PET-OMAD-S (machine-learned potential) predicts that monoclinic Ga<sub>2</sub>GePbY<sub>3</sub> [Cm, #8] has an energy of formation of -0.70 eV/atom.
MN15-L predicts that cubic CrNSc<sub>3</sub> [Pm-3m, #221] (remark: not the ground state) has a net moment of 1.22 μB/atom.
r2SCAN+rVV10 gives rhombohedral ordered Mg<sub>0.25</sub>Hg<sub>0.75</sub>S<sub>0.5</sub>Se<sub>0.5</sub> [R3m, #160] (remark: doubtful: it includes the strain energy of another functional's geometry) an energy of formation of -0.53 eV/atom.
r2SCAN+D3(BJ) predicts that rhombohedral erbium oxide fluoride (ErOF) [R-3m, #166] has a computed band gap of 2.81 eV.
HSE gives tetragonal Pb<sub>3</sub>PdSr [I4mm, #107] (remark: doubtful) a density of states within about 0.2 eV of the Fermi level of 0.300 states/eV per atom.
HSE12 gives rhombohedral OSc<sub>2</sub>Zn [R-3m, #166] a lowest optical phonon at the zone centre (negative if imaginary) of 141.5 cm⁻¹.
GGA-PBEsol predicts that monoclinic HfO<sub>8</sub>Ta<sub>3</sub> [P2/c, #13] has an energy of formation of -2.68 eV/atom.
PET-OMat-S (machine-learned potential) gives Sr2Ti2Sb2OF2 [I4/mmm] (+2.25% biaxial strain in the (001) plane) (remark: without LO-TO splitting) a top optical phonon of 388 cm-1.